Computed values

With MACE-MPA-0 (machine-learned potential), we obtain for SrCa3Ag2Pd2 in P-4m2 a bulk modulus of 38 GPa.